Calculated properties

## Nb3Ru5Ni4 (space group Pmmm), -2% biaxial strain in the (100) plane
GGA-PBEsol results
computed VBM–CBM gap: 0.00 eV

## Zn2BeCd3Se6 (space group No. 156)
B3LYP results
computed VBM–CBM gap: 2.04 eV

## CsNpAgS3 (space group No. 63), +3.6% biaxial (001) strain at constant perpendicular cell length
vdW-DF2 results
computed VBM–CBM gap: 0.00 eV

## In4Se5S3 (space group No. 8), ordered, space group Cm, 44% unlike pairs
HSE06+D3 results
computed VBM–CBM gap: 1.02 eV

## W2Mo2NbCrC6 (space group Cm), -1.2% biaxial strain in the (001) plane
GGA-PBEsol results
computed VBM–CBM gap: 0.00 eV

## Hf2ZrCr3N6 (space group No. 189), with the lattice vectors of Hf2ZrMo3N6
GGA-PBEsol results
computed VBM–CBM gap: 0.00 eV

## In5P2Bi2Sb (space group No. 5)
HSE06 hybrid DFT results
computed VBM–CBM gap: 0.00 eV

## orthorhombic calcium zirconium oxide (space group No. 62), biaxial ε_∥ = +2.4%, (010) plane
DFT-LDA results
computed VBM–CBM gap: 3.75 eV

## Hg2CuTi-type Ti2FeGa
BLYP results
computed VBM–CBM gap: 0.00 eV

## Nb2Ru (space group P-3m1)
LDA (VWN) results
computed VBM–CBM gap: 0.00 eV

## Cu5Ni (space group No. 123)
GGA-PBEsol results
computed VBM–CBM gap: 0.00 eV

## U2Fe3Si (space group No. 194)
BEEF-vdW results
computed VBM–CBM gap: 0.00 eV

## MoWO6 (space group No. 99), biaxial ε_∥ = -3%, (001) plane
vdW-DF results
computed VBM–CBM gap: 0.00 eV

## NbP2 (space group C2/m), +1% biaxial strain in the (001) plane
optB88-vdW results
computed VBM–CBM gap: 0.00 eV

## SiBi4Te7 (space group P-3m1), at 4 GPa
r2SCANh results
remark: doubtful
computed VBM–CBM gap: 0.65 eV

## Ni3Sn2Sb (space group No. 123)
GGA-PBEsol results
computed VBM–CBM gap: 0.00 eV

## Pd6MnNiS8 (space group No. 10), uniaxial strain ∥ [100]: -0.5%
GGA-PBEsol results
computed VBM–CBM gap: 0.00 eV

## RhNiCu3Al5 (space group No. 99), biaxial ε_∥ = +2%, (100) plane
HSEsol results
computed VBM–CBM gap: 0.00 eV

## Ga2ScAl3N4P2 (space group No. 8)
N12 results
computed VBM–CBM gap: 0.17 eV

## HfMoS2Te2 (space group P-6m2)
HSE12 results
computed VBM–CBM gap: 0.00 eV

## K2NiH4 (space group No. 139), +0.75% [001]/[100] shear strain
HSE06 hybrid DFT results
computed VBM–CBM gap: 3.15 eV

## D019 trititanium aluminide, biaxial ε_∥ = +1%, (11-20) plane
DFT-LDA results
computed VBM–CBM gap: 0.00 eV
expt.: unstrained Ti3Al (P63/mmc): band gap = 0 eV (metallic, no gap)

## MgCd3S4 (space group No. 121)
CAM-B3LYP results
computed VBM–CBM gap: 5.29 eV

## lead tetraiodide (space group No. 121)
rev-vdW-DF2 results
computed VBM–CBM gap: 0.20 eV